| compound | method | remark | Δ$_r$E for separately adsorbed species [eV] |
|---|---|---|---|
| surface dissociation step NH$_2$CH$_2$CH$_2$NH$_2$* + * → NH$_2$CH$_2$CH$_2$NH* + H* on Al/Ni-terminated NiAl(110) | rev-vdW-DF2 | not checked against measurements | -0.06 |